Calculated properties

Crystal; Symmetry; Functional; Remark; Average electron effective mass [m₀]
Ba2 H3 In3 Sn3 Sr1; R3; SCAN; -; 0.03
Mg1 Pb3 S4; R3̄m; DFT-LDA; doubtful: the gap is so narrow that the bands may be inverted; 0.25
InAl4Sb5; Imm2; DFT (r2SCAN); doubtful; 0.30
Cd5 Hg1 Se3 Te3; P3m1; DFT (r2SCAN); -; 0.06
Ca1 O3 Pd1; Cmcm; DFT (PBEsol); -; 0.97
Ba3 Mg1 Se4; Pm3̄m; DFT (r2SCAN); -; 0.16
In1 O2 P1 S2; P1; MS2; -; 0.58
Br3 Li1 Pb1; P2₁/m; r2SCAN+rVV10; -; 0.62